Within r2SCAN+rVV10, AuInI4 (I-4) is found to have a cell volume per atom of 39 A^3/atom.
Within r2SCAN+rVV10, NiPtBi$_4$ intermetallic (P2$_1$/c, monoclinic) is found to have an average Bader volume per Ni atom of 15.2 Å³, an average Bader volume per Pt atom of 23.7 Å³ and an average Bader volume per Bi atom of 26.5 Å³.